With r2SCAN on HSE06 geometries, we obtain for Hf-site Ti complexed with Hf-site Zr in o-hafnia (space group Pca21) (charge +1, spin 1/2, about C1 symmetry, nucleus: Hf with 7 O at 2.09 to 2.23 Å, 2.14 Å from the atom with the most spin) (remark: hardly checked against measurements for such a metal; a lower, rearranged state exists; the electron may be partly the host's own; the isotropic part lacks core polarization) a ¹⁷⁷Hf Fermi contact hyperfine interaction of -17.4 MHz and a ¹⁷⁷Hf anisotropic hyperfine parameter b (A∥ = a + 2b) of -0.51 MHz.

With r2SCAN on HSE06 geometries, we obtain for Zr-site La complexed with Hf-site Si in HZO (HfZrO4) (space group Pc) (polar orthorhombic phase, Hf and Zr in alternate (001) planes, charge 0, spin 1/2, about C1 symmetry, nucleus: Hf with 7 O at 1.99 to 2.25 Å, 1.99 Å from the atom with the most spin) (remark: a lower, rearranged state exists; the isotropic part lacks core polarization) a ¹⁷⁷Hf Fermi contact hyperfine interaction of -22.2 MHz and a ¹⁷⁷Hf anisotropic hyperfine parameter b (A∥ = a + 2b) of -0.65 MHz.